Task: estimate the vdW-DF2 result for ZnEt2 adsorbed on bare CoSi2(111), ending in a Si-Co-Si trilayer (coverage 0.91 per nm², reacted: split into ZnC2H5 (on Co and Si) and C2H5 (on Si), 1 Zn-C bond opened).
Answer: shortest bond from adsorbate Zn to surface Co 2.47 Å

Task: estimate the rev-vdW-DF2 result for Zn(iPr-amd)(C2H5) adsorbed on Co(0001) (iPr-amd: N,N'-diisopropylacetamidinate).
Answer: shortest bond from adsorbate Zn to surface Co 2.54 Å, shortest bond from adsorbate N to surface Co 2.03 Å, Zn-C bond length within the adsorbate 2.01 Å, longest C-C bond length within the adsorbate 1.53 Å, longest C-N bond length within the adsorbate 1.51 Å and Zn-N bond length within the adsorbate 2.10 Å